Simulation summary

AgMg(110) on a B-ended ScB2(0001) substrate | r2SCAN+rVV10 | work of separation: 3.33 J/m² | work of adhesion (at most twice the metal's surface energy): 2.18 J/m² | contact angle: 0 degrees | spacing: 1.90 Å
Be on Ga2AsP(001) | r2SCAN meta-GGA | interface energy: 1.60 J/m²
ferroelectric orthorhombic ZrO2(110)/c-BN(110) interface | r2SCAN+rVV10 | work of separation: 2.49 J/m² | shortest distance across: 1.54 Å | interface dipole: -3.20 eV
GaN with an a-Ti0.9Ba0.1O1.9 overlayer | dielectric-dependent PBE0 (remark: a learned potential made the glass) | computed insulator gap: 4.842 eV
TiW(100) [bcc (100)]/Sr3GeO(010) stack | r2SCAN+rVV10 with HSE06 band edges (remark: this method failed a lab check: a barrier's change between two metals on one substrate) | electron barrier: 0.73 eV | hole barrier: -0.07 eV
LaRh(010)/NiSi2(110) interface | r2SCAN+rVV10 | work of separation: 2.28 J/m² | shortest distance across: 2.46 Å | contact potential: -2.04 eV
WS2 on ZrS2 | r2SCAN+rVV10 | binding energy: 15.70 meV/Å² | spacing: 3.371 Å | interface dipole: -0.057 eV
junction between K0.5Na0.5Nb0.25Sb0.75O3 and KxNa1−xTaO3 (x = 0.5), (001) orientation, at the in-plane lattice constant of K0.5Na0.5Nb0.25Sb0.75O3 | a dielectric-dependent hybrid with spin–orbit coupling (remark: this method failed a lab check: barrier for electrons) | electron barrier from the first layer into the second: 0.402 eV
GaN with an a-Si0.6Sc0.4O1.8 overlayer | r2SCAN meta-GGA (remark: a learned potential made the glass) | insulator density: 2.682 g/cm³ | insulator's optical permittivity: 2.716
Na(110) on a NiGe(111) substrate | r2SCAN+rVV10 | work of separation: 1.36 J/m² | work of adhesion (at most twice the metal's surface energy): 0.53 J/m² | contact angle: 0 degrees | spacing: 1.45 Å
TiS2(0001)/Ba2ZrS4(001) heterostructure | r2SCAN+rVV10 with HSE06 band edges | valence offset (film less substrate): 0.10 eV | conduction offset (film less substrate): -0.64 eV
TaN(10-11) (P-62m)/Si3Ge(112) [diamond structure (110)] interface | r2SCAN+rVV10 (remark: this method failed a lab check: work of separation) | work of separation: 2.57 J/m²